First-principles data

ZrTiO4 (C2/m, monoclinic), (100)-oriented surface, film thickness 10.3 Å
functional: PBEsol
conduction band minimum below the vacuum level: 4.15 eV

AuIn, (110)-oriented film, ~8 Å thick, outermost Au replaced by Cu
functional: PBE
calculated bandgap energy: 0.00 eV

Cd6S5Te (P3m1, trigonal), V_Cd (q = 0) defect (site 3 of 6), 36-atom supercell, referenced to the pure elements
functional: PBE
remark: doubtful: it includes the strain energy of another functional's geometry
defect formation enthalpy ΔH_f: 3.46 eV

Cd3ZnS2Se2 (R3m), (11-20) surface, 8.2 Å film
functional: PBEsol
E_surf: 0.30 J/m2

AlGaCl6 (C2, monoclinic), 2D form, 1 layer thick
functional: PET-MAD-S 1.6+D3(BJ) (machine-learned potential)
cleaving energy: 0.21 J/m2

TiMoS3Se (P3m1, trigonal), S_Mo (q = 0) defect, calculated in a cell of 24 atoms
functional: r2SCAN+D3(BJ)
remark: doubtful
DOS near E_F (about ±0.4 eV): 0.439 states/eV per atom

Sr2Ag2AsPb (P-6m2, hexagonal), (11-20)-oriented surface, film thickness 9.4 Å
functional: PBE+D3(BJ)
E_surf: 0.89 J/m2

LaB6 (Pm-3m, cubic), La_i (q = 0) defect, calculated in a cell of 28 atoms
functional: PBE
DOS near E_F (about ±0.4 eV): 0.193 states/eV per atom

Ga5AlP2As4 (Pm, monoclinic), Ge_As defect (site 2 of 4), 12.5% Ge substitution
functional: PBE
remark: doubtful
total magnetic moment per cell: 0.000 μ_B
highest spin magnetic moment among all atomic sites: 0.000 μ_B

C (Fd-3m), (110) surface, 16.4 Å film, hydrogen-capped
functional: PBE
conduction band minimum below the vacuum level: 0.99 eV

rock-salt NaBr (Fm-3m, cubic), V_Br (q = 0) defect, Na-rich limit, 32-atom supercell
functional: PBE+D3
remark: doubtful: it includes the strain energy of another functional's geometry
defect formation enthalpy ΔH_f: 1.01 eV

HfSnS4, Cl_S defect (next to 2 Hf and 1 Sn) in a sheet, 12.5% Cl substitution
functional: PBE
vacuum work function: 5.37 eV

Sn2SSe3 (P21/m), sheet, 1 layer
functional: r2SCAN+D3(BJ)
average nearest-neighbor distance: 2.648 Å
vertical distance between the top and bottom atoms: 3.186 Å
lattice constant a: 3.783 Å
unit cell dimension b: 6.540 Å

Al2NP (P3m1, trigonal), (11-20)-oriented surface, film thickness 5.2 Å
functional: PBE
ionization potential (IP): 5.38 eV

In6PAs5 (P3m1, trigonal), Sb_As defect (site 2 of 5), 1/20 substitution
functional: r²SCAN
substitutional energy: 0.53 eV

PdNb2S3Se3 (Cm), sheet, 2 layers
functional: PBE
DOS near E_F (about ±0.2 eV): 0.170 states/eV per atom